Computed values

substitutional N on the O site in amorphous Ga-Zn-O (Ga:Zn = 1:2) / HSE06 (remark: a learned potential made the glass; not checked against measurements, and a related check on crystals missed; a single hole may be bound too weakly) / site-to-site σ of the effective U: 0.54 eV